rhombohedral CdAlAsSe (R3m) by r2SCAN meta-GGA => 300 K energy gap at the r²SCAN+rVV10 level 1.44 eV